DFT results

Task: estimate the DFT-r2SCAN result for BaTiO (Cmcm).
Answer: E_form -1.86 eV per atom

Q: What does r2SCAN+U give for CrGaO₃ (C2/m)?
A: The density is 5.33 g/cc.

Q: What does DFT-r2SCAN give for Ba6SrI14 (R-3)?
A: The E_form is -2.05 eV per atom.

Q: What does r2SCAN+U give for Mo₄MgO₈ (C2)?
A: The cell volume per atom is 13.1 A^3/atom.